DFT results

crystal, space group, case, functional, volume [Å³ per atom]
Lu2SnO4, P2/c, -, r²SCAN+rVV10, 14.7
LiInGeAs, R-3m, -, r²SCAN+rVV10, 22.5
LuCr2Ga4, I4/mmm, -, DFT (r2SCAN), 16.3
Os2Sb, P21/m, NSP calculation, DFT (r2SCAN), 21.4